DFT results

r2SCAN run on LiHf2ZrS6 [P-31m] finished: V/N = 21.5 Å^3/atom
HSE06 run on tetragonal Cs2Te26Zn25 [P-4m2] finished: calculated minimum direct band gap = 1.72 eV
r2SCAN run on cubic Ba7KNb4O24Sc4 [P-43m], (110) slab finished: surface formation energy = 1.38 J m-2
r2SCAN run on triclinic O8P2SrZr [P-1], (010) slab finished: surface formation energy = 0.65 J m-2